{"compound": "trigonal AuInNi2Sb", "space_group": "P3m1, No. 156", "method": "MACE-MPA-0 (machine-learned potential)", "lowest optical phonon at the zone centre (negative if imaginary) [cm⁻¹]": 61.75}
{"compound": "tetragonal ordered InP0.75As0.25", "space_group": "P-4m2, No. 115", "system": "neutral point defect V_In (next to 4 P), simulation box of 32 atoms", "method": "BEEF-vdW", "remark": "doubtful", "net spin moment of the cell [μB]": 0.167, "largest spin moment on one atom [μB]": 0.015}
{"compound": "tetragonal Al2Co3Ga(110) surface", "space_group": "P4/mmm, No. 123", "system": "6.0 Å thick", "method": "r2SCAN", "calculated band gap [eV]": 0.00}
{"compound": "hexagonal Rh3V", "space_group": "P6_3/mmc, No. 194", "method": "LDA", "density of states within about 0.2 eV of the Fermi level [states/eV per atom]": 0.642}
{"compound": "BaCaSn", "system": "(001) film, about 10 Å thick, with Sr for the outermost Ba", "method": "r2SCAN", "electron affinity [eV]": 2.21}
{"compound": "ZrTiS4", "system": "Hf substituting for Zr in a sheet, 1 in 6", "method": "PBEsol", "ionization potential [eV]": 6.00}
{"compound": "hexagonal Nb3Te4", "space_group": "P6_3/m, No. 176", "system": "point defect Sn_Nb, substituted fraction x = 1/12", "method": "vdW-DF2", "density of states within about 0.4 eV of the Fermi level [states/eV per atom]": 0.491}
{"compound": "tetragonal IrZn8(100) surface", "space_group": "I4/mmm, No. 139", "system": "4.1 Å thick", "method": "HISS", "work function [eV]": 3.96}
{"compound": "rhombohedral Cl2GeY2", "space_group": "R-3m, No. 166", "method": "r2SCAN", "hole mass (harmonic mean over directions) [m_e]": 0.555}
{"compound": "CdHg5STe5", "space_group": "Cm", "system": "neutral Te vacancy (site 3 of 5), 36-atom cell, from the pure elements", "method": "PET-OMAD-S (machine-learned potential)", "formation energy [eV]": 1.42}
{"compound": "tetragonal Bi2O2Te", "space_group": "I4/mmm, No. 139", "system": "point defect Sr_Bi, substituted fraction x = 1/10", "method": "r2SCAN", "calculated widest gap near the Fermi level [eV]": 0.520, "calculated gap between filled and empty levels [eV]": 0.000}
{"compound": "rhombohedral ordered In0.5Ga0.5F3", "space_group": "R-3, No. 148", "method": "HSE06", "calculated band gap [eV]": 6.90}
{"compound": "orthorhombic ScZn2Zr(010) surface", "space_group": "Cmcm, No. 63", "system": "14.0 Å thick", "method": "r2SCAN", "work function [eV]": 4.02}
{"compound": "tetragonal Ir3Ni(100) surface", "space_group": "I4/mmm, No. 139", "system": "3.7 Å thick", "method": "optPBE-vdW", "remark": "doubtful: it includes the strain energy of another functional's geometry", "surface energy [J/m2]": 2.76}
{"compound": "tetragonal AgCuScY", "space_group": "P4mm, No. 99", "system": "neutral point defect V_Sc, 32-atom host supercell, chemical potentials taken from the elemental phases", "method": "LDA", "remark": "doubtful: it includes the strain energy of another functional's geometry", "formation energy [eV]": 1.65}
{"compound": "CaO", "method": "AFQMC", "bulk modulus [GPa]": 110, "observed": "bulk modulus 105.9 GPa (rocksalt)"}
{"compound": "tetragonal Al6ScTi", "space_group": "P4/mmm, No. 123", "system": "neutral point defect V_Ti, simulation box of 64 atoms", "method": "r2SCAN", "density of states within about 0.4 eV of the Fermi level [states/eV per atom]": 0.358}
{"compound": "hexagonal Fe3Ge2Mn3", "space_group": "P-6m2, No. 187", "system": "point defect As_Ge (site 1 of 2), substituted fraction x = 1/6", "method": "HISS", "remark": "doubtful: the cells may be in different spin or electronic states, so their differences needn't come from the stated change", "density of states within about 0.4 eV of the Fermi level [states/eV per atom]": 0.224, "spin polarisation near the Fermi level [%]": 0.50, "net spin moment of the cell [μB]": 61.55, "largest spin moment on one atom [μB]": 4.090}
{"compound": "CdHg2Zn2Se5", "space_group": "Imm2", "method": "PBEsol", "remark": "without LO-TO splitting", "highest zone-center phonon [cm-1]": 210}
{"compound": "tetragonal GeMn2S4", "space_group": "I4_1/amd, No. 141", "system": "point defect Br_S, substituted fraction x = 1/16", "method": "HSE06", "net spin moment of the cell [μB]": 34.13, "largest spin moment on one atom [μB]": 4.233}
{"compound": "orthorhombic ordered Zr2.5Ti2.5Ge3", "space_group": "Amm2, No. 38", "method": "PBEsol", "density of states within about 0.4 eV of the Fermi level [states/eV per atom]": 0.634}
{"compound": "monoclinic Ag2F8Sb(001) surface", "space_group": "C2/m, No. 12", "system": "8.8 Å thick", "method": "r2SCAN", "electron affinity [eV]": 7.19}
{"compound": "trigonal Co7CuNi2", "space_group": "P3m1, No. 156", "method": "PBEsol", "density of states within about 0.4 eV of the Fermi level [states/eV per atom]": 0.937, "spin polarisation near the Fermi level [%]": -58.05, "largest spin moment on one atom [μB]": 1.676}
{"compound": "hexagonal As4Hf3Sr", "space_group": "P6_3/mmc, No. 194", "system": "neutral point defect V_As (next to 3 Hf and 3 Sr), simulation box of 48 atoms", "method": "r2SCAN+D3(BJ)", "density of states within about 0.4 eV of the Fermi level [states/eV per atom]": 0.348}
{"compound": "AgSn5", "space_group": "Fmmm", "system": "In substituting for Ag, 1 in 4", "method": "PBEsol", "substitution energy [eV]": 0.25}
{"compound": "orthorhombic In2IrO6", "space_group": "Pnnm, No. 58", "system": "neutral point defect V_In, simulation box of 36 atoms", "method": "HISS", "remark": "doubtful: the run may have ended in a false, metastable or unconverged electronic or spin state", "density of states within about 0.4 eV of the Fermi level [states/eV per atom]": 0.087}
{"compound": "modified spinel O4SiZn2", "system": "point defect Pb_Zn (site 3 of 3), substituted fraction x = 1/8", "method": "HSE06", "lattice constant a [Å]": 5.843, "lattice constant b [Å]": 11.78, "lattice constant c [Å]": 8.574, "mean distance from the doped site to its 6 nearest neighbours [Å]": 2.405, "change in volume per atom [%]": 6.023}
{"compound": "triclinic F4InSc", "space_group": "P-1, No. 2", "system": "point defect Ga_Sc, substituted fraction x = 1/6", "method": "GAM", "calculated widest gap near the Fermi level [eV]": 2.747, "calculated gap between filled and empty levels [eV]": 2.747}
{"compound": "HfZrSe3Te", "space_group": "P-3m1", "system": "As substituting for Se (site 1 of 3), 1 in 18", "method": "r2SCAN", "density of states within about 0.4 eV of the Fermi level [states/eV per atom]": 0.188}
{"compound": "CaSc2In3", "space_group": "P4/mmm", "system": "(101) surface, 13.6 Å film", "method": "r2SCAN+D3(BJ)-ATM", "remark": "doubtful: it includes the strain energy of another functional's geometry", "surface energy [J/m2]": 1.16}
{"compound": "MgTi3C", "space_group": "Pm-3m", "system": "neutral C vacancy, 40-atom cell", "method": "r2SCAN", "density of states within about 0.4 eV of the Fermi level [states/eV per atom]": 0.709}
{"compound": "orthorhombic Al5BaNiPt", "space_group": "Imm2, No. 44", "method": "SevenNet-0 (machine-learned potential)", "lowest optical phonon at the zone centre (negative if imaginary) [cm⁻¹]": 23.33}